DFT results

- interstitial O near the interface of HfO2/SiO2 on Si(110), 0.4 Å into the Si from interface 1, the upper (110) face of Si against SiO2, bonded to 2 Si at charge 0, bonded to 2 Si at charge -2, Fermi level at the VBM of Si, against O2 molecules: r²SCAN (remark: one site in one model; its depth differs with its charge; not checked against measurements) ΔHf (q = -2) -0.67 eV
- SiCl3 adsorbed on Si-terminated NiSi2(111) precovered with 15.6 Ni per nm², 1.15 nm² cell: optB88-vdW//rev-vdW-DF2 (remark: the same calculation in rev-vdW-DF2 missed its lab check on clean surfaces) formation energy (gas-phase references: HCl, SiH₄, H₂) -4.18 eV, change in adsorption energy relative to the clean surface (positive = weaker binding) -0.70 eV
- atomic O adsorbed on Rh(111) precovered with 1.9 (MeCp) per nm², 1.57 nm² cell: r2SCAN+rVV10//rev-vdW-DF2 (remark: the same calculation in rev-vdW-DF2 missed its lab check on clean surfaces; the slab's lower magnetic state isn't used) E_f (vs. H₂O(g), H₂(g)) 0.21 eV
- CH₃C(CH₃)NC(CH₂)NCH(CH₂)CH₂ on (010)-oriented NiSi with a mixed Ni/Si terminating layer (crystal axes chosen so that b < a < c): r2SCAN+rVV10//rev-vdW-DF2 (remark: the same calculation in rev-vdW-DF2 missed its lab check) formation energy (gas-phase references: CH₄, NH₃, H₂) 6.82 eV